Calculated properties

compound; space group; system; theory; remark; result; experiment
monoclinic RhSi; C2/m; -; DFT-LDA; -; "density of states N(E) averaged over approximately EF ± 0.2 eV 0.209 states/eV per atom; average electron speed at the Fermi level 4.045 10⁵ m/s"; -
Ti2SiGe; C2/m; +1% biaxial strain in the (100) plane, other dimensions held; r2SCAN meta-GGA; -; density of states N(E) averaged over approximately EF ± 0.2 eV 0.527 states/eV per atom; -
monoclinic BiO2; C2/c; -; r2SCAN meta-GGA; -; "minimum first-shell coordination distance d_min of Bi 2.091 Å; first-shell Bi bond distance (max.) 2.316 Å"; -
rhombohedral BaCaZn2; R3m; -; OFR2; -; "density of states N(E) averaged over approximately EF ± 0.2 eV 0.918 states/eV per atom; average electron speed at the Fermi level 3.123 10⁵ m/s"; -
hexagonal Hf4MgN2Te; P-6m2; -; r2SCAN meta-GGA; -; ΔHf -1.0 eV atom⁻¹; -
LaGaN2; P3121; -; MACE-MPA-0 (machine-learned potential); -; ΔHf -0.9 eV atom⁻¹; -
triclinic CH3F2NOS; P-1; under biaxial strain of +2% in the (100) plane, other dimensions fixed; HISS; -; calculated bandgap 7.9 eV; -
tetragonal TiMn5Ge2; P-4m2; pressurized to 12 GPa; r2SCAN meta-GGA; doubtful; "unit-cell edge length a 4.597 Å; unit-cell parameter c 4.473 Å; D_calc 8.220 g/cc; average nearest-neighbor distance 2.316 Å; mean first-shell distance at the Mn site 2.630 Å"; -
Mg7Pb; P-6m2; -; r2SCAN meta-GGA; -; ΔHf 0.0 eV atom⁻¹; -
tetragonal LaWO4; I41/a; -; PET-OMat-S (machine-learned potential); without LO-TO splitting; highest Γ-point phonon frequency 747 cm-1; -
Zr2CrMnFe2; Cmcm; -; GGA-PBEsol; -; "polycrystalline longitudinal sound velocity 5.723 km/s; shear sound speed (polycrystalline) 2.791 km/s; θD^el 388.0 K"; -
rhombohedral RbIn2TiCl6; R3; biaxially strained by -0.75% in the (0001) plane; HSE06 hybrid DFT; doubtful: the run may have ended in a false, metastable or unconverged electronic or spin state; calculated bandgap 0.0 eV; -
M-type LuTaO4; C2/c; biaxially strained by +1% in the (100) plane; r2SCAN meta-GGA; -; calculated Eg^dir 4.733 eV; -
trigonal Nb4MoSi3C8; P3m1; -; PET-OMat-S (machine-learned potential); -; "c44 27.17 GPa; Poisson's ratio νH in the Hill approximation 0.363; polycrystalline longitudinal sound velocity 7.051 km/s; shear sound speed (polycrystalline) 3.272 km/s; θD^el 469.5 K"; -
tetragonal Ir2Ni3; I4/mmm; -; GGA-PBEsol; without LO-TO splitting; highest Γ-point phonon frequency 273 cm-1; -
Au6Si; P4/mmm; -; AM05; without LO-TO splitting; highest Γ-point phonon frequency 295 cm-1; -
KNbO3; Pm-3m; +3% uniaxial strain along [001]; AM05; -; "photon energy at which the absorption coefficient reaches 10 μm⁻¹ 2.115 eV; reflectivity R(λ = 589 nm) 31.07 %; RI at 589 nm 3.456; Im(ñ) at 589 nm 0.445; RI at 193 nm 1.729; Im(ñ) at 193 nm 0.694"; unstrained KNbO3 (Amm2): refractive index 2.2 (single crystal, at 633 nm)
Al2Ga2SSe5; P-3m1; -; HSE06+D3(BJ); doubtful; calculated bandgap 0.3 eV; -
trigonal MnCo3Al2; P-3m1; -; GGA-PBEsol; -; "unit-cell edge length a 3.981 Å; unit-cell parameter c 9.770 Å; D_calc 7.076 g/cc; average nearest-neighbor distance 2.430 Å; minimum first-shell coordination distance d_min of Co 2.416 Å; first-shell Co bond distance (max.) 2.476 Å"; -
trigonal BaGd2Se3; P-3m1; in the BaLa2Se3 lattice; GGA-PBEsol; -; "shear sound speed (polycrystalline) 2.130 km/s; θD^el 227.0 K"; -
BaTa4C6; P4/mmm; +2% uniaxial strain along [110]; SG4; -; "density of states N(E) averaged over approximately EF ± 0.4 eV 0.554 states/eV per atom; strain-induced change in total energy 1.576 meV/atom; σ (uniaxial, tension positive) 1.687 GPa"; -
tetragonal ScPt2Zn; P4/mmm; -; MACE-MPA-0 (machine-learned potential); -; lowest optical-branch frequency at the BZ center (negative for an imaginary mode) 87.14 cm-1; -
trigonal Yb2O2S; P-3m1; pressurized to 3 GPa; HSE06+BSE; -; 589 nm refractive index with excitonic contributions included 2.253; -
Ba2Cu2ZnO2S2; I4/mmm; -; GGA-PBEsol; -; electron effective mass 0.18 mₑ; -